Computed values

Crystal  Space group  Functional  Remark  CBM effective mass [m_e]
BiCuO2  P6_3/mmc  DFT-r2SCAN  -  0.42
InGaSTe  Pm  DFT-PBEsol  -  0.23
ZnP2  Pna21  BEEF-vdW  -  0.53
LuWN3  P2_1/m  DFT (LDA)  -  0.40
PtAs2  C2/c  TASK  -  0.30
BeMg3Te2S2  Cm  v2-sregTM  -  0.52
SrAg2S2  P-3m1  WC  -  0.13
LiTeO3F  C2/m  rVV10  -  0.60
MgBePb2P2As2  P1  DFT-r2SCAN  doubtful: the gap is so narrow that the bands may be inverted  0.20
Na3InCl6  R-3  r2SCAN+D3(BJ)-ATM  -  0.71
Sc2MoO6  I-42m  DFT-PBEsol  -  2.46
LaNaOS  P4/nmm  DFT-HSE06  -  0.46
Cd4ZnSe5  I-4m2  N12  -  0.07
SnSi5  Cmc2_1  GLLB-SC  -  0.26
Mg2Ge2PAs3  C2  vdW-DF-cx  -  0.08
Sr2Au2SSeF2  P4mm  AM05  -  0.20
CsKNa2Te2  P4mm  DFT-PBEsol  -  0.23
SrPb2Te3  P-3m1  DFT-PBEsol  -  0.16
InAl3BP5  R3m  DFT-PBEsol  doubtful: the gap is so narrow that the bands may be inverted  0.19
Cd2SnS2Te  P3m1  DFT-HSE06  -  0.29
NaLiAl2Te4  I-4  DFT-r2SCAN  doubtful  0.53
ScZnPO  P4/nmm  AM05  -  1.22
Ge2AlTaO6  Pmm2  TASK  -  0.42
Zr2Rh2AsP  P-4m2  HLE16  doubtful  0.42
NaAlPo2  I4/mcm  DFT-r2SCAN  -  0.27
Ga5NP3As  Imm2  DFT (LDA)  -  0.07
Zn2CdHgS3Se  Pm  r2SCAN+D4  -  0.12
Rb2LiIrBr6  P-3m1  DFT (LDA)  -  0.78
zirconium germanate  C2/m  DFT-PBEsol  -  0.58
Sc2GaN3  P-3m1  DFT (LDA)  -  0.37
Sr4OSe3  R-3m  DFT-PBEsol  -  0.40
Sc3In2GaN6  P2/m  DFT-r2SCAN  doubtful  0.24